Task: estimate the DFT (r2SCAN) result for the polar Pca2₁ phase of Hf0.5Zr0.5O2 with 6.25 cat.% Al and compensating vacancies on 1.56% of O sites ((001)-oriented film, ε = 0% (biaxial), one Hf15Zr15Al2O63 special quasirandom structure, monodomain, x1 along the long cell axis, x3 along P referenced to fluorite) (remark: not checked against measurements).
Answer: piezoelectric coefficient e33 -1.13 C/m², piezoelectric coefficient e31 -1.81 C/m², piezoelectric coefficient e32 -1.57 C/m², piezoelectric coefficient e15 -0.29 C/m² and piezoelectric coefficient e24 0.97 C/m²